Simulation summary

Formula & Space group & System & Functional & Remark & Vacuum work function [eV] \\
\hline
Zr3O2 & R-3c, no. 167 & (10-11) face, 9.2 Å thick film & r2SCAN meta-GGA & - & 2.9 \\
Ca2Mg3Y & P4/mmm & (110) surface, 10.8 Å film & DFT (PBEsol) & - & 3.3 \\
Ti2GaC & R-3m & (11-20) surface, 6.1 Å film & r2SCAN+SOC & - & 3.3 \\
NbMnAs & P-62m, no. 189 & (10-10) face, 11.1 Å thick film & HSE06 hybrid DFT & not the ground state; doubtful & 3.9 \\
WPt2 & Cmcm, no. 63 & (001) face, 9.0 Å thick film & MVS & - & 5.2 \\
ordered In0.5Ga0.5Te & I4/mcm, no. 140 & (101) face, 13.0 Å thick film & DFT-LDA & - & 4.3 \\
Ag5Cu3 & R3m & (11-20) surface, 5.6 Å film & EV93 & doubtful: the k-mesh, or the interpolation on it, may be too coarse & 3.6 \\
Mg2Sc3Pd4 & - & (0001) film, about 9 Å thick (on the ordered crystal's own axes) & SOGGA & - & 2.8 \\
VMn2Co & Fm-3m, no. 225 & (110) face, 4.0 Å thick film & DFT (PBEsol) & doubtful & 4.6 \\
ZrCoC & P-62m, no. 189 & (10-10) face, 10.3 Å thick film & HSE12s & doubtful & 3.0 \\
TiW2NbO8 & - & (010)-oriented film, thickness: approx. 10 Å, indexing: ordered cell & optPBE-vdW & - & 5.1 \\
Ca3NiIn3Ge2 & P-62m, no. 189 & (10-10) face, 12.6 Å thick film & SG4 & - & 3.1 \\
Ni3Sb2As2 & P21/c, no. 14 & (010) face, 12.7 Å thick film & r2SCAN meta-GGA & - & 4.8 \\
NiSiO3 & C2/c, no. 15 & (001) face, 4.9 Å thick film & DFT (PBEsol) & - & 6.0 \\
Ti3CoS6 & R-3, no. 148 & (11-20) face, 5.7 Å thick film & DFT (PBEsol) & - & 5.3 \\
ScRuPtSn & I-4m2, no. 119 & (100) face, 4.3 Å thick film & vdW-DF3-opt1 & - & 3.9 \\
InAlPSb & P21/m, no. 11 & (001) face, 9.7 Å thick film & HSE12+SOC & - & 4.4 \\
Ti3Nb2Al2 & R-3m & (0001) surface, 13.3 Å film & HSE06 hybrid DFT & - & 3.1 \\
Pd2AuCu3 & P4/mmm, no. 123 & (110) face, 6.4 Å thick film & r2SCAN meta-GGA & - & 5.0 \\
YTi2Co2 & I4/mmm & (100) surface, 12.3 Å film & r2SCAN meta-GGA & - & 3.7 \\
TiMo6 & Fmmm, no. 69 & (100) face, 7.8 Å thick film & HSEsol & - & 3.9 \\
Sc4PdZnGa2 & R-3m & (11-20) surface, 9.3 Å film & HSE06 hybrid DFT & - & 3.7 \\
MgSc3In2 & - & (110)-oriented film, roughly 8 Å in thickness, outermost In sites occupied by Tl & vdW-DF3-opt2 & - & 4.1 \\
Hf3C2N & P-3m1, no. 164 & (10-10) face, 8.4 Å thick film & HSE06 hybrid DFT & - & 4.6 \\